Calculated properties

formula, method, total magnetic moment per atom [Bohr magnetons per atom]
Hf2CSe MAX phase, r2SCAN, 0.00